DFT results

formula; space group; theory; result
Rh4Ir3Cu; C2/m; r²SCAN; "D(E_F) with spin-orbit interaction 0.77 per eV per atom; E_coh with spin-orbit coupling 5.53 eV/atom"
NaBiMoO4(SO4); I-4; r²SCAN; "3p-projected electron count per S site in the occupied bands 1.2; normalized first moment of the occupied S 3p projected density of states about the VBM -6.28 eV; 2p-projected electron count per O site in the occupied bands 4.8; normalized first moment of the occupied O 2p projected density of states about the VBM -2.53 eV"